formula & method & energy difference ΔE with respect to the P63/m phase [meV/atom] \\
\hline
gamma-silicon nitride & DFT-PBE & 84.79 \\